First-principles data

Calculations on ordered VI0.5Br2.5 (P1) with DFT-HSE06 yield a calculated energy band gap of 2.2 eV.